Simulation summary

According to SevenNet-l3i5 (machine-learned potential), Co3IrGeSi3 in R3 (at 3 GPa) has an atomic volume of 11.8 Å^3/atom. At the optB88-vdW level, ordered WSe1.5S0.5 in Cm shows an atomic volume of 20.7 Å^3/atom.